DFT results

At the DFT-r2SCAN level, the Mössbauer hyperfine parameters of 99Ru in YRu<sub>4</sub>Sn<sub>6</sub> intermetallic [I-42m, tetragonal] shows an isomeric shift of ruthenium referred to Ru metal of -0.50 mm/s, a nuclear quadrupole coupling constant of ruthenium of 0.42 mm/s, a principal EFG component V<sub>zz</sub> at the Ru site of 5.45 ×10²¹ V/m² and a η<sub>Q</sub>(Ru) of 0.23.